DFT results

ZrTiNb₂Ni₄Si₈ (I4mm, tetragonal) | SevenNet-l3i5 (machine-learned potential) | E_form -0.70 eV/atom
Ge₄SSe₃ (P2₁/m, monoclinic), freestanding sheet, 3-layer slab | rVV10 | directionally averaged hole effective mass (harmonic mean) 0.399 m_e
(001)-oriented Rh₃Ni₄ surface (I4/mmm, tetragonal), film thickness 12.2 Å | r2SCAN+rVV10 | N(E) within ~0.2 eV of EF 1.027 states/eV per atom | spin polarisation near the Fermi level -60.27 % | largest local magnetic moment (spin contribution) 1.062 μB
V₂Rh₂In (I4/mmm, tetragonal) | HISS | calculated band gap 0.00 eV
Sr₅Bi₂O₂ (P4/mmm, tetragonal), fluorine incorporated on the oxygen sublattice, site fraction 1/8 | DFT (PBEsol) | substitution energy E_sub -0.23 eV
Pd8CuIn2 (C2/m) | DFT (r2SCAN) | minimum distance between any two atoms 2.619 Å
Hf₃NbTi₂C₆ (C2/m, monoclinic), neutral niobium-on-hafnium antisite (site 1 of 2), calculated in a cell of 24 atoms | mTASK | N(E) within ~0.4 eV of EF 0.193 states/eV per atom
Sc2Ni2Si (Immm), Ga substituting for Si, 25% Ga | hybrid DFT (HSE06) | N(E) within ~0.4 eV of EF 0.460 states/eV per atom
Hf₂TiV₂S₁₀ (P3̄m1, trigonal) | vdW-DF2 | N(E) within ~0.4 eV of EF 0.371 states/eV per atom | spin polarisation near the Fermi level 72.60 % | largest local magnetic moment (spin contribution) 1.187 μB
CrCdO₆I (P312, trigonal) | PET-OMat-S (machine-learned potential) (remark: not the ground state) | lowest optical phonon frequency at Γ (imaginary shown as negative) 113.7 1/cm
AgSbS (Pnma, orthorhombic) | rev-vdW-DF2 (remark: doubtful: the gap is so narrow that the bands may be crossed or inverted) | calculated minimum direct energy gap 0.024 eV
Sc₃Ti₂TaN₆ (C2/m, monoclinic), vanadium incorporated on the titanium sublattice, site fraction 1/6 | HSE12 | total magnetic moment per cell 1.409 μB
PuCl₃ (P6₃/m, hexagonal), calcium incorporated on the plutonium sublattice, site fraction 1/6 | DFT (PBEsol) (remark: doubtful) | substitution energy E_sub 0.03 eV
Rh₂NiAl₄ (R3̄m, rhombohedral) | SevenNet-l3i5 (machine-learned potential) | Voigt–Reuss–Hill shear modulus 38.53 GPa | polycrystalline Young's modulus (Hill) 106.5 GPa | stiffness matrix element C11 215.1 GPa | stiffness matrix element C12 127.1 GPa | stiffness matrix element C13 116.1 GPa | stiffness matrix element C33 207.8 GPa
Zr₄Co₇Ge₃Si₃ (R3m, rhombohedral), neutral cobalt vacancy (12-fold site), calculated in a cell of 34 atoms | BEEF-vdW (remark: doubtful: the average over energy may be far from the value at the Fermi level itself, and can even change the other way) | N(E) within ~0.4 eV of EF 0.554 states/eV per atom
tetragonal SrHfO₃, tungsten incorporated on the hafnium sublattice, site fraction 1/6 | DFT (r2SCAN) | lattice parameter along the a axis 5.717 Å | lattice parameter c 8.277 Å | average distance from the dopant site to its 6 nearest neighbors 2.024 Å | relative change in volume per atom -1.115 %